Calculated properties

| Compound | Symmetry | Theory | Result |
|---|---|---|---|
| CrTe6Ti3 | R-3, #148 | r²SCAN | elastic constant C11 90.4 GPa; elastic constant C12 23.9 GPa; elastic constant C13 26.3 GPa; elastic constant C33 65.3 GPa; elastic constant C44 27.8 GPa; elastic constant C14 -0.2 GPa |
| CaGe2RhRu | I-4m2, #119 | r²SCAN | elastic constant C11 205 GPa; elastic constant C12 82.1 GPa; elastic constant C13 74.3 GPa; elastic constant C33 159 GPa; elastic constant C44 52.3 GPa; elastic constant C66 90.0 GPa |
| IrNbNiRh | Pmmm, #47 | r²SCAN | elastic constant C44 184 GPa; elastic constant C55 173 GPa; elastic constant C66 165 GPa |
| Eu5Li2O8 | C2/m, #12 | r²SCAN | elastic constant C11 187 GPa; elastic constant C12 73.6 GPa; elastic constant C13 101 GPa; elastic constant C22 212 GPa; elastic constant C23 73.0 GPa; elastic constant C33 260 GPa |
| Au4Ca3Ge2 | C2/m, #12 | r²SCAN | elastic constant C44 31.7 GPa; elastic constant C55 28.5 GPa; elastic constant C66 29.6 GPa; elastic constant C15 -13.7 GPa; elastic constant C25 -15.1 GPa; elastic constant C35 -16.3 GPa |
| Hf2ScZr4 | R-3m, #166 | r²SCAN | elastic constant C11 156 GPa; elastic constant C12 57.8 GPa; elastic constant C13 58.1 GPa; elastic constant C33 160 GPa; elastic constant C44 36.4 GPa; elastic constant C14 1.7 GPa |
| As7GeTi4 | Pm, #6 | r²SCAN | elastic constant C44 66.4 GPa; elastic constant C55 84.3 GPa; elastic constant C66 98.6 GPa; elastic constant C15 -1.1 GPa; elastic constant C25 -0.7 GPa; elastic constant C35 3.1 GPa |
| Al3FO6Sr2 | P-1, #2 | r²SCAN | elastic constant C11 133 GPa; elastic constant C12 54.9 GPa; elastic constant C13 57.5 GPa; elastic constant C22 150 GPa; elastic constant C23 52.8 GPa; elastic constant C33 174 GPa |